First-principles data

1. (101) face of alpha-cristobalite SiO₂ carrying 4.9 hydroxyls per square nanometre as single silanols, O atom (in C9H17HfN2O3; bonded to H and O; donating an H bond to O) of the adsorbed product of the step O-Hf(C5H5)(NMe2)2* + O3 → O-Hf(C5H5)(NMe2)(NMeCH2-OOOH)* (earlier: HfCp(NMe2)3 binds at O-H and loses NMe2 as HNMe2), surface coverage 0.61 nm⁻²: r2SCAN ΔSCF on r2SCAN+rVV10 geometries (remark: its lab check passed, but had no case like this; the product may have lower forms) O 1s CLS in the initial-state approximation, relative to the substrate peak 1.39 eV